{"formula": "Pt1 S1 Se1", "case": "2D slab", "xc": "DFT (PBEsol)", "remark": "doubtful", "E_vac − E_VBM [eV]": 5.8}
{"formula": "enargite-type Cu3SbS4", "case": "Hf_Sb center, 1 out of 4", "xc": "PET-MAD-S 1.6 (machine-learned potential)", "energy of substitution [eV]": -4.0}
{"formula": "Ag1 Au3 S4 Sn2 Te2", "sg": "No. 1", "xc": "DFT (PBEsol)", "hole conductivity effective mass (directional harmonic mean) [m_0]": 1.004}
{"formula": "SnGe13", "sg": "Imm2", "case": "neutral Ge interstitial, 28-atom cell", "xc": "DFT-LDA", "D(E) averaged from about 0.4 eV below to about 0.4 eV above E_F [states/eV per atom]": 0.274}
{"formula": "Fe1 Ge4 Mn3 Y2", "sg": "No. 21", "xc": "v2-sregTM", "D(E) averaged from about 0.4 eV below to about 0.4 eV above E_F [states/eV per atom]": 0.479, "spin polarisation in the vicinity of the Fermi level [%]": -12.92, "maximum site-projected spin moment [Bohr magnetons]": 2.308}
{"formula": "Al9 Cu1 Mo2", "sg": "No. 149", "case": "V_Al^0 center (site 3 of 4), 36-atom supercell", "xc": "r2SCAN meta-GGA", "mean outward displacement of first-shell atoms from the defect site [Å]": -0.019, "largest displacement of a host atom [Å]": 0.097}
{"formula": "Pd8 Sc2 Te1", "sg": "No. 123", "case": "P_Te center, 1 out of 4", "xc": "r2SCAN meta-GGA", "D(E) averaged from about 0.4 eV below to about 0.4 eV above E_F [states/eV per atom]": 0.274}
{"formula": "Ge2 Ta3(100)", "sg": "No. 127", "case": "d_slab = 10.2 Å", "xc": "HSE03", "D(E) averaged from about 0.2 eV below to about 0.2 eV above E_F [states/eV per atom]": 0.399}
{"formula": "Au1 Cu2 Zn1(110)", "sg": "No. 47", "case": "d_slab = 4.4 Å", "xc": "r2SCAN meta-GGA", "remark": "doubtful", "WF [eV]": 4.7}
{"formula": "Tl2TcCl6", "sg": "Fm-3m", "case": "neutral Tl-on-Tc antisite, 36-atom cell", "xc": "DFT (PBEsol)", "D(E) averaged from about 0.4 eV below to about 0.4 eV above E_F [states/eV per atom]": 0.631}
{"formula": "CaAuGa", "sg": "C2/m", "case": "(100) surface, 7.7 Å film", "xc": "r2SCAN meta-GGA", "D(E) averaged from about 0.2 eV below to about 0.2 eV above E_F [states/eV per atom]": 0.603}
{"formula": "Ge2 Ir2 Sr1", "sg": "No. 139", "case": "Ru_Ir center, 1 out of 10", "xc": "r2SCAN meta-GGA", "energy of substitution [eV]": 0.2}
{"formula": "SrPo", "sg": "Fm-3m", "xc": "HSE06 hybrid DFT", "bulk modulus B [GPa]": 31}
{"formula": "H6 Ir1 Mg1 Na1", "sg": "No. 216", "case": "V_H^0 center, 36-atom cell, chemical potentials of the pure elements", "xc": "PET-OMat-S (machine-learned potential)", "defect formation enthalpy ΔH_f [eV]": 1.3}
{"formula": "alpha-copper(II) orthovanadate", "xc": "PBEsol+DMFT", "largest long-lived d-shell local moment in the paramagnetic state [Bohr magnetons]": 0.839, "maximum short-time (τ = 0) d-shell moment [Bohr magnetons]": 0.943}
{"formula": "Cr1 F5 S1 Zn1", "sg": "No. 1", "case": "O_i^0 center, 32-atom supercell", "xc": "HSE06 hybrid DFT", "calculated largest spacing between adjacent energy levels near the Fermi level [eV]": 2.307, "calculated electronic gap between occupied and empty levels [eV]": 2.307, "net spin magnetization integrated over the cell [Bohr magnetons]": 12, "maximum site-projected spin moment [Bohr magnetons]": 2.572}
{"formula": "Fe3 Sn1(111)", "sg": "No. 221", "case": "d_slab = 4.3 Å", "xc": "PET-OMat-S (machine-learned potential)", "surface energy σ [J/m²]": 1.2}
{"formula": "NiCu8Al3", "sg": "C2", "xc": "HSE06 hybrid DFT", "D(E) averaged from about 0.4 eV below to about 0.4 eV above E_F [states/eV per atom]": 0.269}
{"formula": "zirconium trisulfide (ZrS3)", "sg": "No. 11", "case": "Sn_Zr center, 1 out of 8", "xc": "PET-OMat-S (machine-learned potential)", "remark": "doubtful: it includes the strain energy of another functional's geometry", "energy of substitution [eV]": 4.8}
{"formula": "LuAP (LuAlO3)", "sg": "No. 221", "xc": "MACE-MPA-0 (machine-learned potential)", "mean atomic volume [Å3/atom]": 10}
{"formula": "Bi1 S3 Sb2 Sc1 Te3", "sg": "No. 6", "xc": "PET-OMAD-S+D3(BJ) (machine-learned potential)", "polycrystalline shear wave velocity [km s⁻¹]": 1.942, "θ_D from elastic constants [K]": 216.9}
{"formula": "Pd1 Ta1(110)", "sg": "No. 123", "case": "d_slab = 5.9 Å", "xc": "HISS", "WF [eV]": 4.3}
{"formula": "Hg1 Pb2 Sn3 Te6", "sg": "No. 2", "case": "V_Te^0 center (next to 2 Hg, 1 Pb and 3 Sn), 36-atom cell, chemical potentials of the pure elements", "xc": "HSE06 hybrid DFT", "remark": "doubtful: it includes the strain energy of another functional's geometry", "defect formation enthalpy ΔH_f [eV]": 0.4}
{"formula": "Ba3 Ca1 F8", "sg": "No. 139", "case": "Ca_Ba^0 center (site 2 of 2), 24-atom supercell", "xc": "M05-2X", "calculated largest spacing between adjacent energy levels near the Fermi level [eV]": 11.62, "calculated electronic gap between occupied and empty levels [eV]": 11.62}